DFT results

HSEsol gives monoclinic Si2SnGe [Cc, #9] (uniaxially strained by +2% along [001], zero transverse strain) a computed minimum vertical band gap of 0.986 eV, an elastic strain energy of 4.484 meV per atom and a tension-positive uniaxial stress of 3.017 GPa.
SCAN gives monoclinic Mg3PI3 [Pm, #6] a computed minimum vertical band gap of 2.973 eV.
WC gives CsKAgSb [P21/m] (-3.6% biaxial strain in the (001) plane, other dimensions held) a computed minimum vertical band gap of 1.045 eV.
GW (G0W0@HSE06) predicts that tetragonal ZnYSbO [P4/nmm, #129] has a computed minimum vertical band gap of 1.432 eV.
r²SCAN gives rhombohedral rubidium sodium lithium phosphide (RbNaLiP) [R3m, #160] (in the unit cell of RbNaLiAs) a computed minimum vertical band gap of 0.457 eV.
HSE gives trigonal tristrontium diarsenide [P-3m1, #164] (in the unit cell of Sr3P2) a computed minimum vertical band gap of 1.660 eV.
r2SCANh predicts that ZrSiO4 [F-43m] (on the lattice of TiSiO4) has a computed minimum vertical band gap of 6.307 eV.
r²SCAN predicts that tetragonal Sc3CuP2Te2 [P-4m2, #115] has a computed minimum vertical band gap of 1.008 eV.